Compound	Space group	System	Method	Work function Φ [eV]
SrLaCu2As2 (strontium lanthanum copper arsenide)	P-3m1, #164	(11-20) surface, 8.3 Å thick film	SG4	2.90